First-principles data

formula  case  theory  remark  segregation energy from the film's middle (negative if favorable) [eV per Ti]
vacuum-separated HfO<sub>2</sub> (001) slab containing 6 cation planes and constructed from the antipolar orthorhombic structure (space group Pbca)  (hkl) on the 10.0 × 5.2 × 5.0 Å cell, no adsorbates, 1 Ti replacing Hf per 52 Å² in-plane cell, dopants in the first subsurface cation plane  one-shot HSE06 on r2SCAN+rVV10 orbitals and geometries  the same calculation in r2SCAN+rVV10 missed its lab check  -0.026